DFT results

alpha′-Ag3In in Pm-3m, -0.5% strain applied along the [111] axis; DFT-PBEsol (remark: doubtful: the k-mesh, or the interpolation on it, may be too coarse; without LO-TO splitting); highest zone-center phonon frequency 158 cm⁻¹